DD-PBE0 on HSE06 geometries run on α-Al2O3 in R-3c, Pt on Al's site, charge -2, spin 1/2, about C1 symmetry, nucleus: O with 4 Al at 1.86 to 2.01 Å, 2.9 Å from the atom with the most spin (remark: this charge is never the stable one) finished: isotropic ¹⁷O hyperfine coupling a = -19.0 MHz, axial ¹⁷O hyperfine coupling b (A∥ = a + 2b) = -3.42 MHz, quadrupole coupling eQVzz/h of ¹⁷O = 2.38 MHz, net spin on the atom (in its Voronoi cell) = 0.029 electrons
DD-PBE0 on HSE06 geometries run on monoclinic ZrO2 in P21/c, Cl on O's site next to Y on Zr's site, charge +1, spin 1/2, on the O site with 3 Zr at a mean 2.09 Å, about C1 symmetry, nucleus: O with 4 Zr at 2.17 to 2.28 Å, 2.82 Å from the atom with the most spin (remark: this charge is never the stable one) finished: isotropic ¹⁷O hyperfine coupling a = -4.39 MHz, axial ¹⁷O hyperfine coupling b (A∥ = a + 2b) = -4.17 MHz, quadrupole coupling eQVzz/h of ¹⁷O = -0.94 MHz, net spin on the atom (in its Voronoi cell) = 0.022 electrons
PBEsol on HSE06 geometries run on monoclinic HfO2 in P21/c, Lu on Hf's site, charge 0, spin 1/2, about C1 symmetry, nucleus: O with 2 Hf at 2.11 to 2.21 Å and 1 Lu at 2.25 Å, with the most spin (remark: a lower, rearranged state exists) finished: isotropic ¹⁷O hyperfine coupling a = -16.8 MHz, axial ¹⁷O hyperfine coupling b (A∥ = a + 2b) = -66.8 MHz, quadrupole coupling eQVzz/h of ¹⁷O = -7.20 MHz, net spin on the atom (in its Voronoi cell) = 0.455 electrons
DFT-HSE06 run on ordered Hf0.5Zr0.5O2 in Pc, Rh-on-Hf substitution, polar orthorhombic phase, Hf and Zr in alternate (001) planes, charge -2, spin 1/2, about C1 symmetry, nucleus: O with 2 Zr at 1.96 to 2.05 Å and 1 Rh at 2.26 Å, 2.26 Å from the atom with the most spin finished: isotropic ¹⁷O hyperfine coupling a = -64.8 MHz, axial ¹⁷O hyperfine coupling b (A∥ = a + 2b) = -13.8 MHz, quadrupole coupling eQVzz/h of ¹⁷O = -1.65 MHz, field-gradient asymmetry η = 0.75, net spin on the atom (in its Voronoi cell) = 0.086 electrons, net s spin on the atom (in its PAW sphere) = 0.008 electrons
DFT-HSE06 run on tetragonal strontium titanium trioxide in I4/mcm, Pd-on-Ti substitution, charge -1, spin 1/2, about C1 symmetry, nucleus: O with 1 Ti at 1.88 Å, 1 Pd at 2.01 Å and 4 Sr at 2.67 to 2.86 Å, 2.01 Å from the atom with the most spin (remark: some of the distortion may be the host's own) finished: isotropic ¹⁷O hyperfine coupling a = -21.4 MHz, axial ¹⁷O hyperfine coupling b (A∥ = a + 2b) = -3.43 MHz, quadrupole coupling eQVzz/h of ¹⁷O = -5.02 MHz, field-gradient asymmetry η = 0.01, net spin on the atom (in its Voronoi cell) = 0.018 electrons, net s spin on the atom (in its PAW sphere) = 0.002 electrons
DD-PBE0 on HSE06 geometries run on rutile GeO2 in P42/mnm, Au on Ge's site, charge -1, spin 1, about D2h symmetry, nucleus: O with 2 Ge at 1.82 to 1.84 Å and 1 Au at 2.08 Å, 2.08 Å from the atom with the most spin, mean of 4 alike finished: isotropic ¹⁷O hyperfine coupling a = -50.0 MHz, axial ¹⁷O hyperfine coupling b (A∥ = a + 2b) = -13.4 MHz, quadrupole coupling eQVzz/h of ¹⁷O = 8.29 MHz, net spin on the atom (in its Voronoi cell) = 0.150 electrons
DFT-HSE06 run on β-Ga2O3 in C2/m, Os on Ga's site, charge +1, spin 1, on the Ga site with 6 O at a mean 2.00 Å, about Cs symmetry, nucleus: O with 2 Ga at 1.88 Å and 1 Os at 1.96 Å, 1.96 Å from the atom with the most spin finished: isotropic ¹⁷O hyperfine coupling a = -3.38 MHz, axial ¹⁷O hyperfine coupling b (A∥ = a + 2b) = -6.27 MHz, quadrupole coupling eQVzz/h of ¹⁷O = 6.20 MHz, field-gradient asymmetry η = 0.25, net spin on the atom (in its Voronoi cell) = 0.134 electrons, net s spin on the atom (in its PAW sphere) = 0.001 electrons
DD-PBE0 on HSE06 geometries run on magnesium monoxide (MgO), complex of a N-on-O substitution and an Al-on-Mg substitution, charge +1, spin 1/2, about C2v symmetry, nucleus: O with 6 Mg at 2.08 to 2.11 Å, 3.01 Å from the atom with the most spin, mean of 2 alike finished: isotropic ¹⁷O hyperfine coupling a = 1.51 MHz, axial ¹⁷O hyperfine coupling b (A∥ = a + 2b) = -0.12 MHz, quadrupole coupling eQVzz/h of ¹⁷O = 0.37 MHz, net spin on the atom (in its Voronoi cell) = -0.002 electrons
PBEsol on HSE06 geometries run on sinoite (disilicon dinitride oxide), complex of an O antisite on the N site and an Al-on-Si substitution, charge -1, spin 1/2, about C1 symmetry, nucleus: O with 1 Si at 1.59 Å and 1 Al at 1.74 Å, part of the defect, 2.73 Å from the atom with the most spin (remark: this charge is never the stable one) finished: isotropic ¹⁷O hyperfine coupling a = 0.14 MHz, axial ¹⁷O hyperfine coupling b (A∥ = a + 2b) = -0.16 MHz, quadrupole coupling eQVzz/h of ¹⁷O = -3.08 MHz, net spin on the atom (in its Voronoi cell) = 0.001 electrons
r²SCAN on HSE06 geometries run on alpha-quartz silicon(IV) oxide in P3221, complex of a Li interstitial and a Ge-on-Si substitution, charge 0, spin 1/2, about C1 symmetry, nucleus: O with 1 Si at 1.60 Å and 1 Ge at 1.78 Å, 1.78 Å from the atom with the most spin (remark: this charge is never the stable one; in a test radical the isotropic part was over 25% off the all-electron value) finished: isotropic ¹⁷O hyperfine coupling a = -72.4 MHz, axial ¹⁷O hyperfine coupling b (A∥ = a + 2b) = -11.6 MHz
DD-PBE0 on HSE06 geometries run on zircon-type hafnium(IV) silicate, complex of a Hf vacancy and a F-on-O substitution, charge 0, spin 1/2, about C1 symmetry, nucleus: O with 1 Si at 1.69 Å and 1 Hf at 2.39 Å, with the most spin (remark: this charge is never the stable one) finished: isotropic ¹⁷O hyperfine coupling a = -41.3 MHz, axial ¹⁷O hyperfine coupling b (A∥ = a + 2b) = -133 MHz, quadrupole coupling eQVzz/h of ¹⁷O = -15.0 MHz, net spin on the atom (in its Voronoi cell) = 0.902 electrons
DD-PBE0 on HSE06 geometries run on bixbyite diindium trioxide in Ia-3, complex of interstitial O and a Hf-on-In substitution, charge 0, spin 1/2, on the In site with 6 O at a mean 2.19 Å, about C1 symmetry, nucleus: O with 3 In at 2.11 to 2.23 Å and 1 Hf at 2.16 Å, 2.49 Å from the atom with the most spin (remark: this charge is never the stable one) finished: isotropic ¹⁷O hyperfine coupling a = -6.84 MHz, axial ¹⁷O hyperfine coupling b (A∥ = a + 2b) = -4.33 MHz, quadrupole coupling eQVzz/h of ¹⁷O = -0.97 MHz, net spin on the atom (in its Voronoi cell) = 0.022 electrons